Calculated properties

crystal; symmetry; case; theory; remark; result
Ba2Sr2AsSbBr2; No. 10; -; B1WC; -; average volume per atom 37 A^3/atom
B2Al5As4Sb3; R3m; -; r2SCAN; -; "mass density 4.284 g/cm^3; mean NN distance 2.394 Å; lattice parameter a 3.988 Å; unit-cell parameter c 69.34 Å; average B-site bond length (4 nearest neighbors) 2.369 Å"
Mn3CdTe4; P-43m; -; r2SCAN; not the ground state; formation enthalpy -0.6 eV atom⁻¹
TiTaNbRh; F-43m; -; r2SCAN; -; electronic mean free path at T = 300 K 4.628 nm
In5AlAs3Bi3; No. 156; under uniaxial strain of -3% in the [11-20] direction; r2SCAN; doubtful: differences from other cells or methods may come from unequal k-meshes, smearings or other settings; softest optical mode frequency at q = 0 (negative if unstable) 18.10 cm-1
Si3C; No. 115; under biaxial strain of +1.6% in the (001) plane; PBEsol; -; average volume per atom 15 A^3/atom
Ti2AlN; R-3m; -; LDA; -; "basal-plane resistivity scaling figure of merit (ρ_0λ) 16.47 10⁻¹⁶ Ω m²; ρλ along the c-axis 14.44 10⁻¹⁶ Ω m²; total energy with respect to the P63/mmc structure 63.36 meV per atom"
K4Pd2S5O; No. 8; -; PBEsol; -; average volume per atom 21 A^3/atom